We ran DFT (r2SCAN) on trigonal ordered Mg₀.₂₅Cd₀.₂₅Zn₀.₅O [P3m1] (biaxial ε_∥ = +0.75%, (0001) plane) and found that its mean atomic volume is 13.0 Å3/atom.
When TaWS4 [P-3m1] (+1.2% biaxial strain in the (0001) plane) is calculated with DFT (PBE) (remark: doubtful), the density of states within about 0.4 eV of the Fermi energy is 0.322 states/eV per atom.
When InGa2P2As [I-4m2] is calculated with DFT (PBEsol), the formation energy from the elements is -0.29 eV/atom.
We ran DFT (r2SCAN) on a two-dimensional crystal of ordered VSe₁.₅Te₀.₅ (in-plane ε_xx = ε_yy = -2.4%) (remark: doubtful) and found that its ionization potential is 4.83 eV.
We ran DFT-LDA on monoclinic CaZrCo₄Si₄ [C2/m] (uniaxial [010] strain of -1.5%) (remark: doubtful: the average over energy may be far from the value at the Fermi level itself, and can even change the other way) and found that its density of states within about 0.2 eV of the Fermi energy is 0.552 states/eV per atom.
We ran PW91 on rutile-type cobalt fluoride (biaxial ε_∥ = +1.6%, (001) plane) and found that its total magnetic moment per atom is 1.00 μB per atom.
When trigonal Pt₄CoAl₃ [P3m1] is calculated with DFT (PBE), the density of states within about 0.2 eV of the Fermi energy is 0.625 states/eV per atom, the DOS spin polarization near E_F is -25.28 % and the largest single-site spin moment (m_max) is 1.250 μ_B.
We ran DFT (PBEsol) on hexagonal TaWCo₆ [P6̄m2] (collinear AFM, moments changing sign from one (0001) plane to the next) and found that its density of states within about 0.2 eV of the Fermi energy is 0.967 states/eV per atom, its largest single-site spin moment (m_max) is 0.000 μ_B and its energy relative to the ferromagnetically initialized state is 0.00 meV per Co atom.
We ran DFT (r2SCAN) on CuGaS2 [Pmm2] and found that its ΔE relative to the I4̄2d configuration is 10.21 meV atom⁻¹.
When PbFe2SnO6 [P4/mmm] is calculated with DFT (r2SCAN), the formation energy from the elements is -1.26 eV/atom.
We ran PET-OMat-S (machine-learned potential) on orthorhombic LiRh₄Au₂Cd [Pmmm] (remark: without LO-TO splitting) and found that its top zone-centre optical mode is 389 cm^-1.
We ran LAK on orthorhombic AlBAs₂ [I2₁2₁2₁] (uniaxial [001] strain of -1%) and found that its directionally averaged hole effective mass (harmonic mean) is 0.294 m_0.